Computed values

crystal	space group	system	theory	result
Pd4Zn2GaSn	P4/mmm	Ni substituting for Zn (14-fold site), 1 in 8	r²SCAN	density of states within about 0.4 eV of the Fermi energy 0.396 states/eV per atom
intermetallic SrCuZn	P-62m	-	HSE06	density of states within about 0.4 eV of the Fermi energy 0.492 states/eV per atom
titanium tantalum boride (Ti2TaB6)	P6/mmm	gallium-on-boron substitution, 1 in 18	BEEF-vdW	density of states within about 0.4 eV of the Fermi energy 0.241 states/eV per atom
rock-salt ScS	Fm-3m	V substituting for Sc, 1 in 16	r2SCAN+D3(BJ)-ATM	density of states within about 0.4 eV of the Fermi energy 0.504 states/eV per atom; spin polarisation of the electronic states near the Fermi level 0.52 %; total spin magnetic moment of the cell 2.553 μB; largest single-site spin moment (m_max) 2.442 μB
Ru2Al3	I4/mmm	Ti substituting for Ru, 1 in 10	GGA-PBEsol	density of states within about 0.4 eV of the Fermi energy 0.306 states/eV per atom
intermetallic Y2Au	Pnma	-	r2SCAN-L	density of states within about 0.4 eV of the Fermi energy 0.850 states/eV per atom
intermetallic EuPt4In	F-43m	yttrium-on-europium substitution, 1 in 4	GGA-PBEsol	density of states within about 0.4 eV of the Fermi energy 1.214 states/eV per atom; spin polarisation of the electronic states near the Fermi level 65.78 %; total spin magnetic moment of the cell 19.76 μB; largest single-site spin moment (m_max) 6.609 μB
D024 TiPd3	P63/mmc	ruthenium-on-titanium substitution (site 1 of 2), 1 in 12	r2SCAN+rVV10	density of states within about 0.4 eV of the Fermi energy 0.373 states/eV per atom; spin polarisation of the electronic states near the Fermi level 2.41 %; total spin magnetic moment of the cell 4.149 μB; largest single-site spin moment (m_max) 2.463 μB
YIr6Ge3Si	P-6m2	neutral Si-on-Ge antisite, 33-atom cell	HISS	density of states within about 0.4 eV of the Fermi energy 0.208 states/eV per atom
Heusler FeCo2Ge	Fm-3m	-	r2SCAN+rVV10	density of states within about 0.4 eV of the Fermi energy 0.251 states/eV per atom; spin polarisation of the electronic states near the Fermi level 18.47 %; largest single-site spin moment (m_max) 3.138 μB
intermetallic Ru2CoPtAl4	Cmmm	neutral aluminum-on-ruthenium antisite, 32-atom cell	GGA-PBEsol	density of states within about 0.4 eV of the Fermi energy 0.349 states/eV per atom; spin polarisation of the electronic states near the Fermi level 2.12 %; total spin magnetic moment of the cell 1.667 μB; largest single-site spin moment (m_max) 0.544 μB
D019 WCo3	-	magnesium-on-cobalt substitution, 1 in 18	GGA-PBEsol	density of states within about 0.4 eV of the Fermi energy 0.829 states/eV per atom; spin polarisation of the electronic states near the Fermi level -2.25 %; total spin magnetic moment of the cell 1.975 μB; largest single-site spin moment (m_max) 0.293 μB
barium chromium nitride (Ba3CrN3)	P63/m	oxygen-on-nitrogen substitution, 1 in 12	MS1	density of states within about 0.4 eV of the Fermi energy 0.148 states/eV per atom; spin polarisation of the electronic states near the Fermi level -5.47 %; total spin magnetic moment of the cell 1.336 μB; largest single-site spin moment (m_max) 0.844 μB
potassium yttrium manganese oxide (KY2MnO5)	Immm	-	optB86b-vdW	density of states within about 0.4 eV of the Fermi energy 0.180 states/eV per atom; spin polarisation of the electronic states near the Fermi level 93.31 %; largest single-site spin moment (m_max) 3.556 μB
Fe2B	I4/mcm	Ga substituting for B, 12.5% Ga	r²SCAN	density of states within about 0.4 eV of the Fermi energy 0.483 states/eV per atom; spin polarisation of the electronic states near the Fermi level -41.95 %; total spin magnetic moment of the cell 36.26 μB; largest single-site spin moment (m_max) 2.451 μB
intermetallic CaTi2Ga4	I4/mmm	-	HISS	density of states within about 0.4 eV of the Fermi energy 0.515 states/eV per atom